Computed values

compound  symmetry  case  method  remark  largest spin moment on one atom [μB]
cubic CsRbMnI6  No. 216  -  AM05+U  -  4.339
double perovskite Sr2InReO6  -  (010) facet, slab thickness = 8.6 Å  BLYP  -  1.348
tetragonal Fe5Co3Pd2  No. 123  (101) facet, slab thickness = 5.4 Å  r2SCAN  doubtful: the result may have an error that comes from the set-up or the analysis  3.329
cubic LaFeF6  No. 225  (001) facet, slab thickness = 8.5 Å  EV93  -  4.183
cubic RaSrNiWO6  No. 216  -  PBEsol  not the ground state  1.603
cubic Co8N  No. 225  (111) facet, slab thickness = 12.3 Å  HISS  doubtful: the run may have ended in a false, metastable or unconverged electronic or spin state  2.204
monoclinic Ti6VFe2Pt3N3  No. 12  -  HSE06  -  2.922
orthorhombic Gd3SnO  No. 21  -  HSE06  -  7.139
Ba3Hf2MnO9  P-3m1  -  rMS-RPBEl  -  2.774
wolframite-type FeMoO4  P2/c  (001) surface, 4.9 Å film  HSE06  -  3.406
BaRuPtO6  P312  (11-20) surface, 10.5 Å film  r2SCAN  -  1.567
trigonal RuTlTeO6  No. 149  (11-20) facet, slab thickness = 10.5 Å  PBEsol  -  0.000